{"compound": "Hf0.5Zr0.5O2:Ti (Pca2₁, Ti on 6.25% of cation sites)", "system": "clamped to the polar phase's (111) plane at +1% biaxial strain, in its own lowest orientation, one quasi-random Hf15Zr15Ti2O64 cell", "method": "r2SCAN+rVV10", "mean qB(Ti) [e]": 2.36, "mean qB(Hf) [e]": 2.73, "mean qB(Zr) [e]": 2.69, "mean qB(O) [e]": -1.34}
{"compound": "Ti-doped Pbcn HfO2 (6.25 cat.% Ti)", "system": "clamped to the polar phase's (001) plane at -2% biaxial strain, in its own lowest orientation, one quasi-random Hf30Ti2O64 cell", "method": "r2SCAN+rVV10", "mean qB(Ti) [e]": 2.38, "mean qB(Hf) [e]": 2.74, "mean qB(O) [e]": -1.36}